First-principles data

[harmonic transition-state theory on rev-vdW-DF2] SiHCl3(a) → SiHCl2(a) + Cl(a) on the Rh(100) facet (remark: this method missed its lab check on barriers; it probably has a faster way to split; further bonds break past the saddle): log10 of the rate constant of the forward reaction in s⁻¹ at 200 °C = 11.3, log10 of the rate constant of the forward reaction in s⁻¹ at 300 °C = 11.5, log10 of the rate constant of the forward reaction in s⁻¹ at 400 °C = 11.6, log10 kb (s⁻¹ per site, unit coverages) at 300 °C = -6.4, log10 of the reactive sticking coefficient at 300 °C = -0.1
[harmonic transition-state theory on r2SCAN+rVV10//rev-vdW-DF2] reaction Ti(N(CH3)2)3(Cp)* → Ti(N(CH3)2)2(Cp)* + N(CH3)2* on Si/Ti-terminated C54-TiSi2(131) (axes a < b < c) (remark: the same calculation in rev-vdW-DF2 missed its lab check on barriers; an adsorbate's ring lies on the surface, and has nearly left its metal): log10 of the rate constant of the forward reaction in s⁻¹ at 200 °C = 2.7, log10 of the rate constant of the forward reaction in s⁻¹ at 300 °C = 4.6, log10 of the rate constant of the forward reaction in s⁻¹ at 400 °C = 5.8
[harmonic transition-state theory on optB88-vdW//rev-vdW-DF2] breakdown of Mo(CH3)F5 already adsorbed on molybdenum (111) into MoF5* and CH3* (remark: the same calculation in rev-vdW-DF2 missed its lab check on barriers; a lower path, on which other bonds change too, may exist; only an estimate, as no saddle converged): log10 of the rate constant of the forward reaction in s⁻¹ at 200 °C = 0.9, log10 of the rate constant of the forward reaction in s⁻¹ at 300 °C = 3.0, log10 of the rate constant of the forward reaction in s⁻¹ at 400 °C = 4.4, log10 kb (s⁻¹ per site, unit coverages) at 300 °C = -5.1
[harmonic transition-state theory on r2SCAN+rVV10//rev-vdW-DF2] reaction IrCp(CO)2* → Ir(cyclo[CCHCHCHCH])(CO)2* + H* on Ir(111) precovered with 5.6 NH per nm², 1.61 nm² surface supercell (remark: the same calculation in rev-vdW-DF2 missed its lab check on clean surfaces' barriers; the layer rearranges into a lower form than its reference; the layer has a lower arrangement that the search missed; counts from the reactant's rearranged layer; the top may be too high, as its layer is in a higher form than the reactant's; the search may have missed a lower arrangement of the layer; may be too fast, as any rise to the separated fragments isn't counted): log10 of the rate constant of the forward reaction in s⁻¹ at 200 °C = -1.3, log10 of the rate constant of the forward reaction in s⁻¹ at 300 °C = 1.1, log10 of the rate constant of the forward reaction in s⁻¹ at 400 °C = 2.9
[harmonic transition-state theory on RPBE//rev-vdW-DF2] the reaction CH3CH(CH)N* → CH3C(CH)N* + H* on Co/Si-terminated CoSi2(110): log10 of the rate constant of the forward reaction in s⁻¹ at 200 °C = 7.5, log10 of the rate constant of the forward reaction in s⁻¹ at 300 °C = 8.5, log10 of the rate constant of the forward reaction in s⁻¹ at 400 °C = 9.3, log10 kb (s⁻¹ per site, unit coverages) at 300 °C = 6.9
[harmonic transition-state theory on r2SCAN+rVV10//rev-vdW-DF2] reaction Ni(EtCp)2* → Ni(EtCp)* + (EtCp)* on Ni/Si-terminated NiSi(111) precovered with 2.6 N(CH3)2 per nm², 1.54 nm² surface supercell (remark: the same calculation in rev-vdW-DF2 missed its lab check on clean surfaces' barriers; a lower path may have been missed; only an estimate, as no saddle converged; may be too fast, as any rise to the separated fragments isn't counted): log10 of the rate constant of the forward reaction in s⁻¹ at 200 °C = 0.1, log10 of the rate constant of the forward reaction in s⁻¹ at 300 °C = 2.3, log10 of the rate constant of the forward reaction in s⁻¹ at 400 °C = 3.9
[harmonic transition-state theory on optB88-vdW//rev-vdW-DF2] the reaction Co(tmeda)(CH3)Cl* → Co(tmeda)Cl* + CH3* on Co(0001), tmeda: tetramethylethylenediamine (remark: the same calculation in rev-vdW-DF2 missed its lab check on barriers; only an estimate, as no saddle converged): log10 of the rate constant of the forward reaction in s⁻¹ at 200 °C = 6.2, log10 of the rate constant of the forward reaction in s⁻¹ at 300 °C = 7.3, log10 of the rate constant of the forward reaction in s⁻¹ at 400 °C = 8.0
[harmonic transition-state theory on optB88-vdW//rev-vdW-DF2] CH3CH* → CH2CH* + H* on Al/Cu-terminated θ-CuAl2(101) (remark: the same calculation in rev-vdW-DF2 missed its lab check on barriers): log10 of the rate constant of the forward reaction in s⁻¹ at 200 °C = 1.7, log10 of the rate constant of the forward reaction in s⁻¹ at 300 °C = 3.6, log10 of the rate constant of the forward reaction in s⁻¹ at 400 °C = 4.9, log10 kb (s⁻¹ per site, unit coverages) at 300 °C = 3.6
[harmonic transition-state theory on RPBE//rev-vdW-DF2] dissociation of adsorbed NiCl2 into adsorbed NiCl and Cl on CH3-precovered Al/Ni-terminated NiAl(110) (7.5 CH3/nm²), 0.94 nm² surface supercell (remark: the layer rearranges into a higher form than its reference, and a lower one may exist; the layer has a lower arrangement that the search missed; the saddle has no imaginary mode on a rigid slab; the barrier may be too low, as DFT didn't follow the whole path): log10 of the rate constant of the forward reaction in s⁻¹ at 200 °C = 8.8, log10 of the rate constant of the forward reaction in s⁻¹ at 300 °C = 9.5, log10 of the rate constant of the forward reaction in s⁻¹ at 400 °C = 10.0
[harmonic transition-state theory on optB88-vdW//rev-vdW-DF2] the reaction Ru(acac)2(CO)2* → Ru(acac)(CO)2* + acac* on Al-terminated RuAl(100), acac: acetylacetonate (remark: the same calculation in rev-vdW-DF2 missed its lab check on barriers; the barrier may be far too high, as the path may not begin at the reactant's lowest pose): log10 of the rate constant of the forward reaction in s⁻¹ at 200 °C = 2.0, log10 of the rate constant of the forward reaction in s⁻¹ at 300 °C = 3.9, log10 of the rate constant of the forward reaction in s⁻¹ at 400 °C = 5.3
[harmonic transition-state theory on optB88-vdW//rev-vdW-DF2] surface step RuF5* + H* → RuF4* + HF* on an Ru(0001) slab carrying 11.8 preadsorbed H atoms per nm², 1.02 nm² surface supercell (remark: the same calculation in rev-vdW-DF2 missed its lab check on clean surfaces' barriers; only an estimate, as no saddle converged; may be too fast, as any rise to the separated fragments isn't counted): log10 of the forward reaction rate per site in s⁻¹ at unit coverages and 200 °C = -2.4, log10 of the forward reaction rate per site in s⁻¹ at unit coverages and 300 °C = 0.4, log10 of the forward reaction rate per site in s⁻¹ at unit coverages and 400 °C = 2.3
[harmonic transition-state theory on RPBE//rev-vdW-DF2] the reaction Ir(CH2CHCH)* → Ir* + CH2CHCH* on Al/Ir-terminated IrAl(110) precovered with 5.9 Al(CH3) per nm², 1.02 nm² cell (remark: the layer rearranges into a higher form than its reference, and a lower one may exist; an adsorbed state may be short-lived; the saddle is mainly another motion than the bond's breaking): log10 of the rate constant of the forward reaction in s⁻¹ at 200 °C = -7.4, log10 of the rate constant of the forward reaction in s⁻¹ at 300 °C = -3.7, log10 of the rate constant of the forward reaction in s⁻¹ at 400 °C = -1.0
[harmonic transition-state theory on RPBE//rev-vdW-DF2] the reaction Al(CH3)3Cl* + ZrCpCl2* → Zr(CH3)CpCl2* + Al(CH3)2Cl* on Al-terminated D023-ZrAl3(110): log10 of the forward reaction rate per site in s⁻¹ at unit coverages and 200 °C = -3.2, log10 of the forward reaction rate per site in s⁻¹ at unit coverages and 300 °C = -0.6, log10 of the forward reaction rate per site in s⁻¹ at unit coverages and 400 °C = 1.2, log10 kb (s⁻¹ per site, unit coverages) at 300 °C = 3.3
[harmonic transition-state theory on RPBE//rev-vdW-DF2] the reaction cod* → cyclo[CH2CH2CHCHCH2CHCHCH]* + H* on Al/Cu-terminated η2-CuAl(001) (axes b < c < a), cod: 1,5-cyclooctadiene: log10 of the rate constant of the forward reaction in s⁻¹ at 200 °C = 0.4, log10 of the rate constant of the forward reaction in s⁻¹ at 300 °C = 2.5, log10 of the rate constant of the forward reaction in s⁻¹ at 400 °C = 4.0, log10 kb (s⁻¹ per site, unit coverages) at 300 °C = 6.8, log10 of the reactive sticking coefficient at 300 °C = -13.3
[harmonic transition-state theory on optB88-vdW//rev-vdW-DF2] dissociation of adsorbed CH3CH2CH2 into adsorbed CH3CH2CH and adsorbed H on the Si-terminated (021) surface of ZrSi2 (c < a < b setting) (remark: the same calculation in rev-vdW-DF2 missed its lab check on barriers): log10 of the rate constant of the forward reaction in s⁻¹ at 200 °C = 3.3, log10 of the rate constant of the forward reaction in s⁻¹ at 300 °C = 5.0, log10 of the rate constant of the forward reaction in s⁻¹ at 400 °C = 6.3, log10 kb (s⁻¹ per site, unit coverages) at 300 °C = 6.6
[harmonic transition-state theory on r2SCAN+rVV10//rev-vdW-DF2] reaction ScI* + H* → Sc* + HI* on Sc/Si-terminated ScSi(010) (axes c < a < b) (remark: the same calculation in rev-vdW-DF2 missed its lab check on barriers; a lower minimum lies just before the saddle; the saddle is mainly another motion than the bond's breaking): log10 of the forward reaction rate per site in s⁻¹ at unit coverages and 200 °C = -20.2, log10 of the forward reaction rate per site in s⁻¹ at unit coverages and 300 °C = -14.3, log10 of the forward reaction rate per site in s⁻¹ at unit coverages and 400 °C = -10.1
[harmonic transition-state theory on optB88-vdW//rev-vdW-DF2] reaction Hf(N(CH3)2)(NH3)(Cp)* → Hf(HN(CH3)2)(NH2)(Cp)* on Hf/N-terminated HfN(100) (remark: the same calculation in rev-vdW-DF2 missed its lab check on barriers; only an estimate, as no saddle converged): log10 of the rate constant of the forward reaction in s⁻¹ at 200 °C = 0.4, log10 of the rate constant of the forward reaction in s⁻¹ at 300 °C = 2.7, log10 of the rate constant of the forward reaction in s⁻¹ at 400 °C = 4.3, lg(k_rev/s⁻¹) at 300 °C = 1.6
[harmonic transition-state theory on optB88-vdW//rev-vdW-DF2] the reaction SiHCl3* → SiHCl2* + Cl* on Co/Si-terminated CoSi(100) precovered with 20.5 Co per nm², 1.17 nm² cell (remark: the same calculation in rev-vdW-DF2 missed its lab check on clean surfaces' barriers; it may split as it lands; further bonds break past the saddle): log10 of the rate constant of the forward reaction in s⁻¹ at 200 °C = 10.0, log10 of the rate constant of the forward reaction in s⁻¹ at 300 °C = 10.4, log10 of the rate constant of the forward reaction in s⁻¹ at 400 °C = 10.7
[harmonic transition-state theory on rev-vdW-DF2] Zn(C2H5)2F(a) → Zn(C2H5)2(a) + F(a) on the W(110) facet (remark: this method missed its lab check on barriers; an adsorbate has partly split; further bonds break past the saddle): log10 of the rate constant of the forward reaction in s⁻¹ at 200 °C = 12.5, log10 of the rate constant of the forward reaction in s⁻¹ at 300 °C = 12.6, log10 of the rate constant of the forward reaction in s⁻¹ at 400 °C = 12.7
[harmonic transition-state theory on r2SCAN+rVV10//rev-vdW-DF2] elementary step SiCl3N(CH3)2* → SiCl2N(CH3)2* + Cl* on the Si-terminated (210) surface of HfSi (cell with b < c < a) (remark: the same calculation in rev-vdW-DF2 missed its lab check on barriers): log10 of the rate constant of the forward reaction in s⁻¹ at 200 °C = 10.4, log10 of the rate constant of the forward reaction in s⁻¹ at 300 °C = 10.7, log10 of the rate constant of the forward reaction in s⁻¹ at 400 °C = 10.9, log10 kb (s⁻¹ per site, unit coverages) at 300 °C = -6.4, log10 of the reactive sticking coefficient at 300 °C = -0.2